First-principles data

bare, unpassivated NiSi(010) (space group No. 62, Pnma setting, b shortest), C atom (bonded to 3 H and C) of intact adsorbed EtCOOH, coverage 0.89 per nm²; PBEsol ΔSCF on r2SCAN+rVV10 geometries (remark: not checked against measurements; the thin slab distorts; the surface is metastable, as it has a lower form; at best metastable, as a reacted form is lower; a bond of the surface opens); core-level C 1s binding-energy shift (relative to C bonded to 3 H and C in gaseous EtCOOH, after adding the adsorbate-free surface's work function) -1.83 eV
amorphous InZnO_x (In/Zn = 1/5), O atom (bonded to 4 Zn at 1.97 to 2.02 Å), defect-free, quenched sample 2; r2SCAN (remark: such values missed their lab check; a learned potential made the glass); quadrupole coupling C_Q of ¹⁷O 2.92 MHz; field-gradient asymmetry η 0.69
α-In2Se3 bilayer whose upper layer (4-fold side down) shifts laterally from BcCaB to CaAbC over an AcBbA lower layer (4-fold side up), at -2% biaxial strain, sites lettered from the bottom, anions in capitals; LDA (remark: not checked against measurements; a layer's own planes slip at some shifts, so it may keep its form only by symmetry; the LDA lacks long-range dispersion); interlayer binding energy 9.82 meV/Å²
electron-attachment-induced SiH3 loss from gas-phase Y(SiH3)3 giving Y(SiH3)2⁻; PBE0-D3(BJ)//ωB97X-D3(BJ) (remark: not checked against measurements); thermochemical threshold energy at 0 K 0.95 eV
a-InGaZnO4 (cooling rate 3 K/ps), O atom (neighbours Zn at 2.00 Å (which has 4 O), In at 2.24 Å (6 O), In at 2.25 Å (6 O), In at 2.26 Å (6 O); 2.58 Å from the defect) at interstitial H (charge 0; as H on metal; nearest metals Zn at 1.8 Å, Zn at 1.9 Å, In at 2.5 Å, Ga at 2.8 Å and Zn at 3.4 Å); r2SCAN (remark: a learned potential made the glass; the structure isn't a minimum in HSE06; this form is never the stable one in HSE06); net s spin on the atom (in its PAW sphere) 0.003 electrons; net p spin on the atom (in its PAW sphere) 0.082 electrons
reaction Ru(CH2CHCH2)2(cod)* → Ru(CH2CHCH2)(CH2CHCH)(cod)* + H* on Ru(0001), cod: 1,5-cyclooctadiene; RPBE//rev-vdW-DF2 (remark: it probably has a faster way to split); energy of the transition state relative to the gas-phase reactant 0.72 eV
ferroelectric LiNbO3 [R3c], Ru_Li defect; HSE06 (remark: this charge state isn't settled); distance from the Ru atom to its nearest neighbour, O (charge +1) 2.08 Å; displacement of the Ru atom from the lattice site (charge +1) 0.35 Å; distance from the Ru atom to its nearest neighbour, O (charge -1) 2.04 Å; displacement of the Ru atom from the lattice site (charge -1) 1.61 Å
amorphous GaZnO_x (Ga/Zn = 1/2), Zn atom (neighbours O at 1.95, 2.02, 2.03 and 2.06 Å; nearest metal Zn at 3.02 Å; 4.21 Å from the defect) at an O vacancy (charge +1; the missing O was bonded to 1 Ga and 2 Zn; nearest metals Ga at 1.8 Å, Zn at 2.1 Å, Zn at 2.3 Å, Zn at 3.2 Å and Ga at 3.4 Å); HSE06 on r2SCAN geometries (remark: a learned potential made the glass; it may ionize in a larger cell; this form is never the stable one in HSE06); net s spin on the atom (in its PAW sphere) 0.008 electrons; net p spin on the atom (in its PAW sphere) 0.004 electrons; net d spin on the atom (in its PAW sphere) 0.000 electrons
bulk AgCl [Fm-3m], etch reaction AgCl(s) + CH4(g) → Ag(CH3)(g) + HCl(g); ωB97M-V//r2SCAN+rVV10 (remark: only r2SCAN+rVV10 has a lab check's verdict); overall reaction energy per atom removed 4.01 eV
wurtzite ZnO, N_O–N_O center, charge +2, C1 symmetry, atom: the other of the defect's two N, with 1 N and 2 Zn as neighbours; r2SCAN (remark: the structure may be metastable in r2SCAN; the structure changed as it relaxed); on-site force constant (stiffest axis, with all other atoms held) 131.8 eV/Å²; on-site force constant (middle axis, with all other atoms held) 2.68 eV/Å²; on-site force constant (softest axis, with all other atoms held) 1.06 eV/Å²
the reaction AlFI3* → AlI3* + F* on Al/Ir-terminated IrAl(110); harmonic transition-state theory on r2SCAN+rVV10//rev-vdW-DF2 (remark: the same calculation in rev-vdW-DF2 missed its lab check on barriers; a bond is so stretched that an adsorbate may be little more than its pieces; the barrier may be far too high, as the path may not begin at the reactant's lowest pose; only an estimate, as no saddle converged); log10 of the forward rate constant in s⁻¹ (200 °C) -6.9; log10 of the forward rate constant in s⁻¹ (300 °C) -3.5; log10 of the forward rate constant in s⁻¹ (400 °C) -1.1
two-atom system of uncharged Br and Rb in free space, lowest electronic state found, spin-unrestricted; scalar-relativistic LDA (remark: unlike r2SCAN's); net number of unpaired spins (1.2 Å apart) 0.00; net number of unpaired spins (1.6 Å apart) 0.00
InAs (F-43m) with Si replacing 3.12% of the In atoms (5.6×10²⁰ cm⁻³), periodic array of neutral dopants, at the undoped r2SCAN+rVV10 lattice, no spin-orbit coupling; LAK on r2SCAN geometries (remark: the same calculation in HSE06 missed its lab check; the Fermi level is uncertain; the sampled k-points may miss some valleys); Fermi level above the valence band edge 1.692 eV; rise of the absorption edge 1.211 eV
amorphous GaZnO_x (Ga/Zn = 1/1), Ga atom (bonded to 5 O; 2.60 Å from the defect) at interstitial H (charge +1; as a hydroxyl; nearest metals Zn at 2.4 Å, Zn at 2.4 Å, Zn at 2.5 Å, Ga at 2.6 Å and Ga at 2.7 Å); HSE06 on r2SCAN geometries (remark: such values missed their lab check; a learned potential made the glass; includes a lasting rearrangement of the glass); quadrupole coupling C_Q of ⁷¹Ga -17.4 MHz
a free-standing (001) film of 6 cation layers cut from polar orthorhombic (Pca21) ZrO2, polar axis c, at +1.5% biaxial strain, with 1 × (OH⁻ added on the positive face and H⁺ added on the negative face) per 27 Å² cell; r2SCAN+rVV10 (remark: not checked against measurements); mean bond length in cation layer 1 (counted from the polarization's positive face) 2.099 Å; mean bond length in cation layer 2 (counted from the polarization's positive face) 2.165 Å; mean bond length in cation layer 3 (counted from the polarization's positive face) 2.161 Å; mean bond length in cation layer 4 (counted from the polarization's positive face) 2.161 Å; mean bond length in cation layer 5 (counted from the polarization's positive face) 2.155 Å; mean bond length in cation layer 6 (counted from the polarization's positive face) 2.119 Å
H atom transfer from adsorbed CH3CNCH3 to the Al-terminated θ-CuAl2(001) surface, leaving CH3CNCH2*; RPBE//rev-vdW-DF2 (remark: not checked against measurements); reaction energy (each species adsorbed separately) 0.30 eV
InP (F-43m) with C replacing 3.12% of the In atoms (6.1×10²⁰ cm⁻³), periodic array of neutral dopants, at the undoped r2SCAN+rVV10 lattice, site symmetry 3m, no spin-orbit coupling; LAK on r2SCAN geometries (remark: not checked against measurements; another form is close in energy, and other methods may prefer it); calculated mean energy of the minority-spin impurity band in the gap (above the valence band edge) 1.37 eV; calculated bottom of the minority-spin impurity band in the gap (above the valence band edge) 1.18 eV; calculated top of the minority-spin impurity band in the gap (above the valence band edge) 1.42 eV; filling of the minority-spin impurity band in the gap 0.0 %; share on C of the minority-spin impurity band in the gap 28 %; share on C's neighbors of the minority-spin impurity band in the gap 15 %
gas-phase ion-pair formation e⁻ + MoO2EtCl → Mo(O)EtCl⁺ + O⁻ + e⁻; PBE0-D3(BJ)//ωB97X-D3(BJ) (remark: not checked against measurements); thermochemical threshold energy at 0 K 12.37 eV
bare TiO2 anatase (001), etch step CHF3(g) → CF2 (near the surface, with no covalent bond to it) + F (on 1 Ti) + H (on 1 O) (CHF3 breaking its C-F bond), 1.28 nm² cell; HSE06-D3(BJ)//r2SCAN+rVV10 (remark: not checked against measurements); adsorption energy before reaction (negative if bound) -0.56 eV; reaction energy (from the separated reactants to the product) -0.06 eV
the gas-phase dissociative electron attachment e⁻ + SiF3(NHMe) → SiF2(NHMe) + F⁻; ωB97M-V//ωB97X-D3(BJ) (remark: not checked against measurements); thermochemical threshold energy at 0 K 3.70 eV
the gas-phase dissociative ionization e⁻ + MoBr2 → MoBr⁺ + Br + 2 e⁻; CCSD(T)//ωB97X-D3(BJ) (remark: not checked against measurements); thermochemical threshold energy at 0 K 11.38 eV
a-Ta2O5 (4.7 OH/nm²), reaction [C2H5O]* + Hf(NMe2)4 → NMe2* + [C2H5O]Hf(NMe2)3 (Hf(NMe2)4 = tetrakis(dimethylamido)hafnium) at a full inhibitor layer of ethanol (bound by EtOH + OH* → C2H5O* + H2O; 4.7 per nm²), 1.27 nm² cell, gas at 10 Pa; transition-state theory on rev-vdW-DF2//r2SCAN+rVV10 (remark: not checked against measurements; from a constrained structure, not a true saddle; one patch of a glass that a learned potential made; the products lie above the transition state; the slab has a lower form; with estimated vibrations); Arrhenius activation energy of the reaction from the adsorbed state (250 °C) 0.89 eV; log10 of the rate constant of the reaction from the adsorbed state in s⁻¹ (250 °C) 4.5; log10 of the reaction probability per collision (250 °C) -12.4
TiCl4 on hydroxyl-covered α-Al2O3 (1-102) with μ1-OH and bridging OH densities of 4.1 and 4.1 nm⁻², respectively, coverage 0.82 per nm², intact; ωB97M-V//r2SCAN+rVV10 (remark: not checked against measurements; a bond of the surface opens); adsorption energy (negative if bound) -2.67 eV
W [Im-3m], Si substituting for W at the unstable stacking fault for 1/2[11-1] slip on (112); r2SCAN (remark: not checked against measurements); segregation energy (on the site nearest the fault plane, negative if bound) -1.187 eV
Σ67 (776)[1-10] symmetric tilt grain boundary in bcc Mo; r2SCAN (remark: this method missed its lab check); grain boundary energy 2.127 J/m²; excess volume per area 0.28 Å
the gas-phase dissociative electron attachment e⁻ + GaMe3(CO) → GaMe2(CO) + CH3⁻; B2GP-PLYP-D3(BJ)//ωB97X-D3(BJ) (remark: not checked against measurements); thermochemical threshold energy at 0 K 3.00 eV
4H-SiC [P63mc], Sc on Si's site, 4H polytype, quasi-cubic (k) Si site, charge -1, no free-carrier scattering, 1e20 defects/cm³, 300 K, relaxation-time approximation; HSE06 (partly with r2SCAN force constants) + T-matrix and Boltzmann transport (remark: the same calculation in r2SCAN missed its lab check on dopants that give free carriers; the defect's scattering is probably a little low; from a small supercell, whose images affect the defect strongly); phonon frequency (below which 50% of the heat is carried) 2.7 THz; phonon mean free path (below which 50% of the heat is carried) 1500 nm
SnO2 (P42/mnm) with Cl on 3.12% of the O sites (1.7×10²¹ cm⁻³), periodic array of neutral dopants, at the undoped r2SCAN lattice, site symmetry mm2, no spin-orbit coupling; TASK on r2SCAN geometries (remark: the same calculation in HSE06 missed its lab check; another form is close in energy, and other methods may prefer it); Fermi level above the valence band edge 4.072 eV; rise of the absorption edge 1.656 eV; optical effective mass of the electrons 0.475 m_e; unscreened plasma energy 2.24 eV
gas-phase electron-impact dissociative ionization CF3SF5 + e⁻ → F⁺ + SF5CF2 + 2e⁻, parent molecule: trifluoromethylsulfur pentafluoride; ωB97M-V//ωB97X-D3(BJ) (remark: not checked against measurements); thermochemical threshold energy at 0 K 22.70 eV
short-circuited NbN(110)/Hf0.5Zr0.5O2(001)/NbN(110) capacitor with a ferroelectric Pca2_1 film, 8 cation planes thick, ordered alloy, rock-salt NbN strained to fit the film, abrupt single-domain model, polarization counted from cubic fluorite, at the interface that the polarization points toward; r2SCAN+rVV10 (remark: not checked against measurements; the film reconstructed here); areal density of contacts from the film's Hf to the electrode's N 3.8 per nm²; shortest length of contacts from the film's Hf to the electrode's N 2.20 Å; mean length of contacts from the film's Hf to the electrode's N 2.24 Å; areal density of contacts from the film's Zr to the electrode's Nb 13.9 per nm²; shortest length of contacts from the film's Zr to the electrode's Nb 2.74 Å; mean length of contacts from the film's Zr to the electrode's Nb 3.27 Å
Gd,Ce-codoped m-ZrO2 (P21/c), 12.5% Gd and 6.25% Ce per cation site, compensating V_O on 3.12% of O sites, stress-free, one quasi-random Zr26Gd4Ce2O62 cell; r2SCAN; mean static permittivity (at fixed strain) 21.1; lowest principal static permittivity (at fixed strain) 18.7; middle principal static permittivity (at fixed strain) 21.1; highest principal static permittivity (at fixed strain) 23.3
polar orthorhombic ZrO2 (space group 29) with cation-site Ga at 6.25% and compensating O vacancies on 1.56% of the O sublattice, (111) film at -1% biaxial strain, one quasi-random Zr30Ga2O63 cell; r2SCAN (remark: not checked against measurements; the polar phase is strongly distorted); mean static permittivity (at fixed strain) 31.8; static permittivity normal to the film (at fixed strain) 30.3; mean optical permittivity 4.94; static permittivity along the long axis a (at fixed strain) 20.6; static permittivity along b (at fixed strain) 31.8; static permittivity along the polar axis c (at fixed strain) 43.0